First-principles data

Crystal & Symmetry & Case & Functional & Result & experiment \\
\hline
α-pentatantalum trisilicide & I4/mcm & started as Fmmm & DFT (PBEsol) & lattice constant a 6.502 Å; lattice constant c 11.82 Å; density 13.15 g/cm³; mean distance to the nearest neighbour 2.550 Å; shortest distance from Ta to another atom 2.549 Å & a = 6.516 Å (T2, tetragonal), density 13.06 g/cm³ (X-ray) \\
Ta$_4$Ru & I4/mmm & at 3 GPa & DFT (PBE) & lattice constant a 3.219 Å; lattice constant c 16.45 Å; density 16.08 g/cm³; mean distance to the nearest neighbour 2.788 Å; mean distance from the Ta site to its 12 nearest neighbours 2.949 Å & - \\
ReWS$_4$ & P-6m2 & - & rev-vdW-DF2 & lattice constant a 3.181 Å; lattice constant c 12.21 Å; density 7.735 g/cm³; mean distance to the nearest neighbour 2.411 Å & - \\
Li2LaV2O7 & I4/mmm & - & PBE+U & lattice constant a 3.855 Å; lattice constant c 17.57 Å & - \\
NiCo$_2$Fe & Cmmm & -1% biaxial strain in the (001) plane & DFT (PBE) & lattice constant a 4.945 Å; lattice constant b 7.065 Å; lattice constant c 2.510 Å; density 8.803 g/cm³; mean distance to the nearest neighbour 2.472 Å; shortest distance from Fe to its first shell of neighbours 2.472 Å & - \\
Ga3AlO6 & Cm & -1% uniaxial strain along [001] & DFT (PBEsol) & lattice constant a 12.21 Å; lattice constant b 3.006 Å; lattice constant c 5.717 Å; density 5.409 g/cm³; mean distance to the nearest neighbour 1.855 Å; shortest distance from Ga to its first shell of neighbours 1.828 Å & - \\
Re$_2$CaBaH$_{18}$ & P-3m1 & +2.4% uniaxial strain along [0001] & DFT (PBE) & lattice constant a 5.010 Å; lattice constant c 9.496 Å; density 4.568 g/cm³; mean distance to the nearest neighbour 1.785 Å; shortest distance from H to its first shell of neighbours 1.673 Å; longest distance from H to its first shell of neighbours 2.069 Å & - \\
Sn$_8$HgAu & C222 & - & DFT (PBE) & lattice constant a 6.750 Å; lattice constant b 12.03 Å; lattice constant c 6.721 Å; density 8.200 g/cm³; mean distance to the nearest neighbour 2.931 Å & - \\